LaYAl2O6 (Pmn21) by r²SCAN -> E$_{ST}$(h⁺) 0.50 eV, energy of the self-trapped hole level above the valence band maximum 1.45 eV
tetragonal K$_{2}$ZrBr$_{2}$Cl$_{4}$ (No. 128) by r2SCAN+rVV10 -> E$_{ST}$(h⁺) 0.81 eV, energy of the self-trapped hole level above the valence band maximum 2.47 eV, hole polaron migration barrier 0.35 eV
cubic Cs$_{2}$BeTiO$_{4}$ (No. 216) by r²SCAN -> E$_{ST}$(h⁺) 0.31 eV, energy of the self-trapped hole level above the valence band maximum 0.84 eV
perovskite potassium magnesium trifluoride by r²SCAN -> E$_{ST}$(h⁺) 1.34 eV, energy of the self-trapped hole level above the valence band maximum 4.05 eV
cristobalite-type boron arsenate by r²SCAN -> E$_{ST}$(h⁺) 0.92 eV, energy of the self-trapped hole level above the valence band maximum 2.37 eV
rhombohedral RbScO$_{2}$ (No. 166) by r²SCAN -> E$_{ST}$(h⁺) 0.53 eV, energy of the self-trapped hole level above the valence band maximum 1.75 eV
monoclinic In(SeO$_{4}$)(OH) (No. 9) by r²SCAN -> E$_{ST}$(h⁺) 1.07 eV, energy of the self-trapped hole level above the valence band maximum 2.48 eV
Li2ZnSiO4 (Pc) by r²SCAN -> E$_{ST}$(h⁺) 0.53 eV, energy of the self-trapped hole level above the valence band maximum 1.84 eV
CsKMg2Cl6 (P-6m2) by r2SCAN+rVV10 -> E$_{ST}$(h⁺) 1.05 eV, energy of the self-trapped hole level above the valence band maximum 3.00 eV
rhombohedral lanthanum aluminum oxide by r²SCAN -> E$_{ST}$(h⁺) 0.36 eV, energy of the self-trapped hole level above the valence band maximum 1.16 eV
tetragonal Y$_{2}$O$_{2}$ICl (No. 99) by r2SCAN+rVV10 -> E$_{ST}$(h⁺) 0.31 eV, energy of the self-trapped hole level above the valence band maximum 1.14 eV
rhombohedral Na$_{3}$Sc$_{2}$O$_{4}$F (No. 166) by r²SCAN -> E$_{ST}$(h⁺) 0.44 eV, energy of the self-trapped hole level above the valence band maximum 1.52 eV
triclinic KTeO$_{2}$F (No. 1) by r²SCAN -> E$_{ST}$(h⁺) 0.76 eV, energy of the self-trapped hole level above the valence band maximum 2.39 eV
rhombohedral Na$_{3}$ScBr$_{6}$ (No. 148) by r2SCAN+rVV10 -> E$_{ST}$(h⁺) 0.96 eV, energy of the self-trapped hole level above the valence band maximum 2.42 eV
tetragonal yttrium oxide chloride by r²SCAN -> E$_{ST}$(h⁺) 0.58 eV, energy of the self-trapped hole level above the valence band maximum 1.57 eV
monoclinic Sn$_{2}$WO$_{5}$ (No. 12) by r2SCAN+rVV10 -> E$_{ST}$(h⁺) 0.40 eV, energy of the self-trapped hole level above the valence band maximum 1.33 eV
cubic K(PF$_{6}$)Kr (No. 216) by r²SCAN -> E$_{ST}$(h⁺) 1.89 eV, energy of the self-trapped hole level above the valence band maximum 4.52 eV
calcite-type aluminium orthoborate by r²SCAN -> E$_{ST}$(h⁺) 0.62 eV, energy of the self-trapped hole level above the valence band maximum 1.92 eV
tetragonal Cs$_{2}$BiCl$_{4}$F (No. 123) by r2SCAN+rVV10 -> E$_{ST}$(h⁺) 0.37 eV, energy of the self-trapped hole level above the valence band maximum 1.15 eV, hole polaron migration barrier 0.20 eV
CaIF (P4/nmm) by r2SCAN+rVV10 -> E$_{ST}$(h⁺) 0.43 eV, energy of the self-trapped hole level above the valence band maximum 1.40 eV
tetragonal potassium lead chloride (KPb$_{2}$Cl$_{5}$) (No. 140) by r2SCAN+rVV10 -> E$_{ST}$(h⁺) 0.42 eV, energy of the self-trapped hole level above the valence band maximum 1.25 eV
RbBiF6 (R-3) by r²SCAN -> E$_{ST}$(h⁺) 1.49 eV, energy of the self-trapped hole level above the valence band maximum 3.97 eV
cubic CsRb$_{3}$F$_{4}$ (No. 221) by r²SCAN -> E$_{ST}$(h⁺) 0.87 eV, energy of the self-trapped hole level above the valence band maximum 4.01 eV
monoclinic Cs$_{3}$ScICl$_{5}$ (No. 9) by r2SCAN+rVV10 -> E$_{ST}$(h⁺) 0.97 eV, energy of the self-trapped hole level above the valence band maximum 2.36 eV